Calculated properties

formula; case; theory; remark; decadic logarithm of the uptake rate ratio r(Cu(111))/r(SiOCH) at 250 °C; decadic logarithm of the uptake rate ratio r(Cu(111))/r(SiOCH) at 350 °C
bare Cu(111) versus methylated amorphous SiO2 (a model of SiOCH), with 2.8 Si-CH3 and 1.4 OH per nm²; "initial uptake of (2,4-dimethylpentadienyl)(ethylcyclopentadienyl)ruthenium after the inhibitor (dimethylamino)trimethylsilane (100 Pa; a layer with a one-molecule gap in each cell wherever it stays, which leaves SiOCH with none), precursor at 10 Pa"; transition-state theory on r2SCAN+rVV10 (no better than guessing on published processes); "this method missed its lab check on sticking probabilities; first steps on ideal surfaces, not a film's selectivity; one patch of a glass that a learned potential made; the slab may have a lower form; this approach missed its lab check on selectivity; uptake on Cu(111) may be too high; uptake on SiOCH may be too low"; 7.9; 6.2